Calculated properties

When the La_C defect in Si2CN4 (#41) is calculated with DD-RSH-CAM (remark: a further charge may be stable; the carriers may be the host's own; a charge may not be stable; this method missed its lab check), the lowest stable charge is -2 e.

When the Bi_Ga defect in ordered Ga0.875Al0.125As (#216) (ordered alloy, Wyckoff position 4a, coordinated by 4 As at an average distance of 2.46 Å) is calculated with r²SCAN with HSE06 band edges, the lowest stable charge is 0.00 e.

When interstitial W in Ga3AlP4 (P-43m) (an ordered alloy) is calculated with DFT-HSE06 (remark: a lower state may be missing; this method missed its lab check), the lowest stable charge is 0.00 e.

When Rh on Al's site in Al8SbAs7 (F-43m) (an ordered alloy, on the 16e site with 3 As + 1 Sb neighbours at a mean 2.49 Å) is calculated with DD-RSH-CAM, the lowest stable charge is -1 e.

We ran r²SCAN with HSE06 band edges on Pd on Ti's site in rhombohedral BaTiO3 (R3m) (remark: a charge may not be stable; a lower state may be missing; the carriers may be the host's own; a further charge may be stable) and found that its lowest stable charge is -4 e.

When the Ir_Ga defect in ordered Ga0.5Al0.5Sb (#115) (alloy with an ordered atomic arrangement) is calculated with DFT-HSE06, the lowest stable charge is -1 e.

When the Sn_Se defect in ordered GeSe0.75S0.25 (#2) (ordered alloy, Wyckoff position 2i, coordinated by 3 Ge at an average distance of 2.57 Å) is calculated with DD-RSH-CAM (remark: a further charge may be stable; a lower state may be missing), the lowest stable charge is -2 e.

We ran r²SCAN+rVV10 with HSE06 band edges on the Cu_Al defect in AlSb (remark: a further charge may be stable; this method missed its lab check) and found that its lowest stable charge is -2 e.

We ran DD-RSH-CAM on the Ce_Al defect in MgAl2O4 spinel (remark: a charge may not be stable; not checked against measurements) and found that its lowest stable charge is -2 e.

We ran DD-RSH-CAM on the Sr_Ga defect in alpha-Ga2O3 (remark: a further charge may be stable; this method missed its lab check) and found that its lowest stable charge is -1 e.

When interstitial F in Zn2SnO4 (P4122) is calculated with DD-RSH-CAM (remark: a lower state may be missing; this method missed its lab check), the lowest stable charge is -1 e.

When the Ag_i defect in FeSi-type RuSi is calculated with DD-RSH-CAM (remark: a lower state may be missing; this method missed its lab check), the lowest stable charge is -1 e.

We ran DD-RSH-CAM on Pt on Sc's site in ScAl7N8 (Cm) (an ordered alloy) (remark: a further charge may be stable) and found that its lowest stable charge is -3 e.

When the Be_Mo defect in hexagonal MoTe2 is calculated with DFT-HSE06, the lowest stable charge is -2 e.

We ran DD-RSH-CAM on interstitial As in HfSiO4 (I41/amd) (remark: a lower state may be missing; the carriers may be the host's own; a charge may not be stable; a further charge may be stable; this method missed its lab check) and found that its lowest stable charge is -5 e.

We ran DD-RSH-CAM on the Pd_Al defect in ordered AlSb0.75As0.25 (#215) (alloy with an ordered atomic arrangement) (remark: a charge may not be stable) and found that its lowest stable charge is -2 e.

When the Pt_i defect in zinc-blende AlP is calculated with DFT-HSE06 (remark: a lower state may be missing; this method missed its lab check), the lowest stable charge is 0.00 e.

We ran DFT-HSE06 on the Pb_Cd defect in ordered Mg0.75Cd0.25Te (#215) (alloy with an ordered atomic arrangement) and found that its lowest stable charge is 0.00 e.

We ran DD-RSH-CAM on the P_i defect in orthorhombic Sb2S3 (remark: a lower state may be missing; a charge may not be stable; this method missed its lab check) and found that its lowest stable charge is -3 e.

When interstitial Ta in InAl3As4 (P-43m) (an ordered alloy) is calculated with DFT-HSE06 (remark: a lower state may be missing; a charge may not be stable; this method missed its lab check), the lowest stable charge is -1 e.

We ran r²SCAN with HSE06 band edges on interstitial Mg in luzonite Ga3AlAs4 (P-43m) (an ordered alloy) (remark: a further charge may be stable; a lower state may be missing; the guest may have taken a host atom's site) and found that its lowest stable charge is 0.00 e.

We ran r²SCAN with HSE06 band edges on Cr on Y's site in rhombohedral YOF (R-3m) (remark: a charge may not be stable; the carriers may be the host's own; this method missed its lab check) and found that its lowest stable charge is -3 e.

We ran DFT-HSE06 on the Pt_Ga defect in GaSb (remark: a charge may not be stable; a further charge may be stable) and found that its lowest stable charge is -2 e.

When the P_Zn defect in ordered Mg0.25Zn0.75Se (#215) (alloy with an ordered atomic arrangement) is calculated with DD-RSH-CAM (remark: a charge may not be stable), the lowest stable charge is -2 e.